| Compound | Space group | System | Functional | Remark | Result |
|---|---|---|---|---|---|
| ordered Ge<sub>0.5</sub>SiSn<sub>0.5</sub>C | P3m1, no. 156 | - | PET-OMat-S (machine-learned potential) | - | C44 59.60 GPa; ν (Hill average) 0.253; Vickers hardness predicted by an empirical model 9.852 GPa |
| In2GaNAs2 | Imm2 | (100) surface, 7.7 Å film | PBE+D4 | doubtful: it includes the strain energy of another functional's geometry | E<sub>surf</sub> 0.53 J/m² |
| beta-tin | I4<sub>1</sub>/amd, no. 141 | (1 1 0)-oriented surface, 4.1 Å film | LDA (VWN) | doubtful | N(E) within ~0.2 eV of E<sub>F</sub> 0.551 states/eV per atom |
| MoRu3 | P63/mmc | - | PBEsol | - | atomic volume 13.8 A^3/atom |
| AlScBi<sub>2</sub>O<sub>6</sub> | I4/m, no. 87 | - | SevenNet-0 (machine-learned potential) | - | maximum zone-centre vibrational frequency of the computational cell 704.3 cm^-1 |
| thortveitite (scandium disilicate) | C2/m, no. 12 | neutral Sc-on-Si antisite (Sc<sub>Si</sub>), 33-atom cell, from the pure elements | r²SCAN+rVV10 | doubtful: it includes the strain energy of another functional's geometry | ΔE<sub>f</sub> 2.93 eV |
| MnBiS2Cl | C2/m | neutral Bi-on-Mn antisite (next to 4 Cl and 2 S), 30-atom cell | PBEsol | - | average outward movement of the atoms coordinating the defect site 0.186 Å; maximum host-atom displacement 0.206 Å |
| AlF3 | Cmcm | Cd substituting for Al (site 1 of 2), 1 in 6 | PBE | - | a-axis lattice constant 7.184 Å; cell length b 12.42 Å; c 7.386 Å; average distance from the impurity site to the 6 nearest atoms 2.159 Å; relative change in mean atomic volume 5.136 % |
| NiCoSi<sub>4</sub> | C2/m, no. 12 | (1 0 0)-oriented surface, 18.5 Å film | r2SCAN | - | N(E) within ~0.2 eV of E<sub>F</sub> 0.180 states/eV per atom |
| ordered Hf<sub>0.5</sub>Ti<sub>0.5</sub>Si | P2<sub>1</sub>/m, no. 11 | (0 1 0)-oriented surface, 7.4 Å film | revPBE | doubtful: it includes the strain energy of another functional's geometry | E<sub>surf</sub> 1.71 J/m² |
| ordered Cd<sub>0.5</sub>Zn<sub>0.5</sub>Se<sub>0.75</sub>Te<sub>0.25</sub> | Cm, no. 8 | - | Stillinger-Weber (force field) | - | lowest optical-branch frequency at the BZ center (negative for an imaginary mode) 65.75 cm^-1 |
| Li4Ag2PbBi | R3m | (11-20) surface, 11.8 Å film | PBEsol | - | average nearest-neighbor distance ⟨d<sub>NN</sub>⟩ 2.757 Å; slab thickness between the outermost nuclei 10.07 Å; shortest nearest-neighbor distance 2.660 Å |